Calculations on an In atom (bonded to 3 C, and to N of the surface) of intact adsorbed InMe3 on bare GaN(10-10) (coverage 1.01 per nm²) with PBEsol ΔSCF on r2SCAN+rVV10 geometries (remark: not checked against measurements; at best metastable, as a reacted form is lower) yield a core-level In 3d5/2 binding-energy shift (relative to In bonded to 3 C in gaseous InMe3) of -1.84 eV. Calculations on a surface In atom (bonded to 5 O, and to Cl of the adsorbate; 0.9 Å below the adsorbate-free surface's top heavy atom; one of 2 alike) beside reacted BCl3 (split into BCl2 (on O) and Cl (on In)) on clean (111) facet of bixbyite-structured In2O3 (areal coverage of 0.56 per square nanometer) with r2SCAN ΔSCF on r2SCAN+rVV10 geometries (remark: its lab check passed, but had no case like this; other products may be lower) yield a core-level In 3d5/2 binding-energy shift (relative to the substrate's own line) of 0.29 eV, an initial-state part of the In 3d5/2 shift (relative to the substrate's own line) of 0.19 eV and a final-state (screening) part of the In 3d5/2 shift (relative to the substrate's own line) of 0.10 eV. Calculations on an In atom (in C10H14InO4; bonded to 4 O, and to 2 O of the surface) of the adsorbed product of the step O-H* + In(acac)3 → O-In(acac)2* + Hacac on hydroxylated wurtzite ZnO(0001) surface with 5.6 OH per nm² in bridge sites (areal coverage of 0.92 per square nanometer) with HSE06 ΔSCF on r2SCAN+rVV10 geometries (remark: not checked against measurements; the slab has an unscreened polarization field; the product may have lower forms) yield a core-level In 3d5/2 binding-energy shift (relative to In bonded to 6 O in gaseous In(acac)3) of -1.99 eV.